Compound & System & Functional & Remark & Result \\
\hline
bare Pt(111) & one impact of a neutral 6.8 eV Xe atom, incident at 45° from the normal, on a line that passes 1.31 Å from Pt at the top and 1.61 Å from Pt at the top, slab at 0 K, depths below the host's highest atom, negative above it & r2SCAN molecular dynamics & one trajectory, not a mean & net potential-energy increase ΔE_p after 392.3 fs 0.81 eV \\
clean (110)-oriented tungsten surface & one impact of a neutral 25 eV Ar atom, incident at 90° to the surface plane, undeflected path 0.87 and 0.84 Å from W atoms at the top and 2.1 Å below it, respectively, target temperature 0 K, depth increasing inward from the highest host atom & r2SCAN molecular dynamics & one trajectory, not a mean & net potential-energy increase ΔE_p after 143.8 fs 6.86 eV; net potential-energy increase ΔE_p after 311.8 fs 3.82 eV \\
Si(100)-(2×1), with one NH2 and one H on each dimer, and every NH2 on the same side of the row & recoil ejection of Si(NH2) from the surface, one run with Si(NH2) recoiling as a unit at an initial 8.5 eV along the outward normal, bound to the surface by 3 Si–Si bonds, its Si starting 2.25 Å below the uppermost atom, 1.18 nm² supercell at 0 K & r2SCAN molecular dynamics & - & net potential-energy increase ΔE_p after 8.71 fs 0.98 eV; net potential-energy increase ΔE_p after 17.71 fs 2.78 eV; net potential-energy increase ΔE_p after 29.71 fs 4.76 eV; net potential-energy increase ΔE_p after 44.71 fs 5.53 eV; net potential-energy increase ΔE_p after 62.31 fs 5.59 eV; net potential-energy increase ΔE_p after 82.21 fs 6.12 eV \\
rearranged form of amorphous SiO2 with F & one impact of a neutral 25 eV Ar atom, incident along the normal, on a line that passes 0.81 Å from F at the top and 1.47 Å from Si 1.3 Å below the top, slab at 0 K, depths below the host's highest atom, negative above it & r2SCAN molecular dynamics & the total energy wasn't well conserved; one trajectory, not a mean; a learned potential made the glass & net potential-energy increase ΔE_p after 564.2 fs 7.46 eV \\
m-HfO2(-111) fluorinated to 18.3 F atoms/nm² & one impact of a neutral 25 eV Ar atom, incident along the normal, aimed at a point 0.1 Å from the middle of the widest gap between the top atoms, on a line that passes 1.73 Å from F 1.0 Å above the top and 1.85 Å from F 0.3 Å above the top, slab at 0 K, depths below the host's highest atom, negative above it & r2SCAN molecular dynamics & one trajectory, not a mean & net potential-energy increase ΔE_p after 39 fs 7.46 eV; net potential-energy increase ΔE_p after 48.8 fs 7.16 eV; net potential-energy increase ΔE_p after 59.2 fs 7.76 eV; net potential-energy increase ΔE_p after 69.4 fs 10.14 eV; net potential-energy increase ΔE_p after 79.7 fs 9.67 eV; net potential-energy increase ΔE_p after 90 fs 9.25 eV \\
graphite (0001) substrate & one impact of a neutral 42 eV Ar atom, normal incidence, impact parameters 0.08 and 1.36 Å to two top-layer C atoms, slab at 0 K, depth measured from the topmost host atom, positive inward & r2SCAN molecular dynamics & one trajectory, not a mean & net potential-energy increase ΔE_p after 50 fs 28.89 eV; net potential-energy increase ΔE_p after 83 fs 18.61 eV; net potential-energy increase ΔE_p after 96.4 fs 20.65 eV; net potential-energy increase ΔE_p after 107.9 fs 21.08 eV; net potential-energy increase ΔE_p after 118.8 fs 17.58 eV; net potential-energy increase ΔE_p after 130.6 fs 18.98 eV \\
NH2- and NH-terminated a-Si3N4 (rearranged structure) & one impact of a neutral 15 eV Ar atom, incident along the normal, aimed at a point 0.1 Å from the middle of the widest gap between the top atoms, on a line that passes 1.87 Å from H 2.1 Å below the top and 0.54 Å from N 3.1 Å below the top, slab at 0 K, depths below the host's highest atom, negative above it & r2SCAN molecular dynamics & the total energy wasn't well conserved; one trajectory, not a mean; a learned potential made the glass & net potential-energy increase ΔE_p after 378.2 fs 2.49 eV \\
initially clean Cu(100) with 1.0 Cl atoms added per nm² & recoil ejection of Cl from the surface, one trajectory with 3.771 eV imparted along the outward normal to the topmost atom, Cl, held to the surface by 4 Cl-Cu bonds, 1.01 nm² surface cell at 0 K & r2SCAN molecular dynamics & the fragment may still share charge with the slab where its flight was stopped & net potential-energy increase ΔE_p after 13.21 fs 0.52 eV; net potential-energy increase ΔE_p after 24.46 fs 1.20 eV; net potential-energy increase ΔE_p after 40.16 fs 1.95 eV; net potential-energy increase ΔE_p after 55.75 fs 2.41 eV; net potential-energy increase ΔE_p after 77.96 fs 2.77 eV \\
dimerized Si0.5Ge0.5(100) (2×1) precovered with one H per dimer atom and loaded with an additional 3.3 HF per nm² & recoil ejection of SiF3 from the surface, single 4.517 eV recoil event, entire SiF3 fragment knocked perpendicularly away from the surface, initially held by 1 Si–Ge bond with its Si atom 1.40 Å lower than the highest atom, lateral cell area 1.22 nm², 0 K & r2SCAN molecular dynamics & - & net potential-energy increase ΔE_p after 16.3 fs 0.50 eV; net potential-energy increase ΔE_p after 34.3 fs 1.31 eV; net potential-energy increase ΔE_p after 55.3 fs 2.04 eV; net potential-energy increase ΔE_p after 80.8 fs 2.66 eV; net potential-energy increase ΔE_p after 115.3 fs 3.19 eV; net potential-energy increase ΔE_p after 164.8 fs 3.64 eV \\
monolayer of WS2 & recoil ejection of S from the surface, kick 25° from the outward normal at a random open azimuth to the S atom, which has 3 S-W bonds to the surface and is outermost, 1.39 nm² cell at 0 K, one trajectory after a recoil of 6.614 eV & r2SCAN molecular dynamics & - & net potential-energy increase ΔE_p after 10.34 fs 1.82 eV; net potential-energy increase ΔE_p after 21.75 fs 4.04 eV; net potential-energy increase ΔE_p after 43.32 fs 5.78 eV; net potential-energy increase ΔE_p after 77.3 fs 6.10 eV; net potential-energy increase ΔE_p after 124.01 fs 6.20 eV; net potential-energy increase ΔE_p after 174.97 fs 6.13 eV \\